With MACE-MPA-0 (machine-learned potential), we obtain for TiTa₃Co₈ [P-4m2, no. 115] a bulk modulus K of 224 GPa.
Calculations on InGaAlSb₃ [P3m1, no. 156] with SevenNet-l3i5 (machine-learned potential) yield a bulk modulus K of 35 GPa.
Calculations on Sc₃AlGaN₅ [Cm, no. 8] with PET-OMat-S (machine-learned potential) yield a bulk modulus K of 190 GPa.
Calculations on B2NP [R3m] with PET-OMAD-S (machine-learned potential) yield a bulk modulus K of 220 GPa.
Calculations on TaAs [I41md] (on the lattice of TaP) with GGA-PBEsol yield a bulk modulus K of 289 GPa.
With PET-OMAD-S (machine-learned potential), we obtain for HfN [P-6m2, no. 187] a bulk modulus K of 247 GPa. In the lab, HfN (rock salt, Fm-3m) shows a bulk modulus of 306 GPa (from single-crystal elastic constants).
Calculations on Co2NiSn2S2 [C2/m] with MACE-MPA-0 (machine-learned potential) yield a bulk modulus K of 98 GPa.
Calculations on TiZrCrN3 [P3m1] with MACE-MPA-0 (machine-learned potential) yield a bulk modulus K of 242 GPa.
Calculations on CoPtNi2 [R-3m] with PET-OMat-S (machine-learned potential) yield a bulk modulus K of 211 GPa.
Calculations on ordered W₀.₅Mo₀.₅N [P-3m1, no. 164] with PET-OMat-S (machine-learned potential) yield a bulk modulus K of 351 GPa.
Calculations on Ni₇Au [Fm-3m, no. 225] (with the lattice vectors of CuNi₇) with GGA-PBEsol yield a bulk modulus K of 310 GPa.
With PET-OMat-S (machine-learned potential), we obtain for MgCo2O3 [P3m1] a bulk modulus K of 120 GPa.
With PET-MAD-S 1.6 (machine-learned potential), we obtain for Ga₄InP₄As [R3m, no. 160] a bulk modulus K of 72 GPa.
With GGA-PBEsol, we obtain for cubic CdS [F-43m, no. 216] a bulk modulus K of 62 GPa. Measurements on CdS (greenockite, P63mc) find a bulk modulus of 62.7 GPa (single crystal, 298 K, adiabatic).
With GFN1-xTB (tight binding), we obtain for NbS₂ [P-3m1, no. 164] a bulk modulus K of 80 GPa. In the lab, NbS2 (phase not stated) shows a bulk modulus of 57 GPa.
With GGA-PBE, we obtain for CsCl-type NiAl a bulk modulus K of 160 GPa. As measured, NiAl (Pm-3m) has a bulk modulus of 166 GPa.
With PET-OMAD-S (machine-learned potential), we obtain for HfW₂TiO₈ [Cmm2, no. 35] a bulk modulus K of 241 GPa.
Calculations on Sn₃N₄ [I-43d, no. 220] with GGA-PBE yield a bulk modulus K of 82 GPa. As measured, Sn3N4 (γ, spinel, Fd-3m) has a bulk modulus of 149 GPa (equation of state).
Calculations on Ga₄Te₂SeS [P3m1, no. 156] with MACE-MPA-0+D3(BJ) (machine-learned potential) yield a bulk modulus K of 31 GPa.
Calculations on Mg₆CdZnSe₈ [C2/m, no. 12] with MACE-MPA-0 (machine-learned potential) yield a bulk modulus K of 62 GPa.
With GGA-PBEsol, we obtain for BaPbHf₂O₆ [P4/mmm, no. 123] a bulk modulus K of 177 GPa.
Calculations on GaAlNP [P3m1] with PET-OMat-S (machine-learned potential) yield a bulk modulus K of 99 GPa.
With GGA-PBEsol, we obtain for Ga2AlP3 [P3m1] (on the lattice of Ga2AlAs3) a bulk modulus K of 48 GPa.
With PET-OMAD-S (machine-learned potential), we obtain for Hf₆CN₃ [Pm, no. 6] a bulk modulus K of 188 GPa.
With LDA, we obtain for Cd2BeSe3 [P3m1] a bulk modulus K of 64 GPa.
With MACE-MPA-0 (machine-learned potential), we obtain for TaAl3 [I4/mmm] (on the lattice of VAl3) a bulk modulus K of 209 GPa.
With MACE-MPA-0 (machine-learned potential), we obtain for ordered Ta₀.₅Nb₀.₅ [Pm-3m, no. 221] a bulk modulus K of 174 GPa.
Calculations on LaSc2N3 [P-3m1] (on the lattice of YSc2N3) with MACE-MPA-0 (machine-learned potential) yield a bulk modulus K of 213 GPa.
With PET-OMat-S (machine-learned potential), we obtain for HfNbSiGe [Pmmm, no. 47] a bulk modulus K of 137 GPa.
Calculations on bcc K with GGA-PBEsol yield a bulk modulus K of 4 GPa. As measured, it has a bulk modulus of 3.3 GPa (bcc).
With PET-OMat-S+D3(BJ) (machine-learned potential), we obtain for ordered Cd₀.₅Hg₀.₅S [P3m1, no. 156] a bulk modulus K of 57 GPa.
With PET-OMat-S (machine-learned potential), we obtain for Pt2Ni2GeSi3 [Pm] a bulk modulus K of 160 GPa.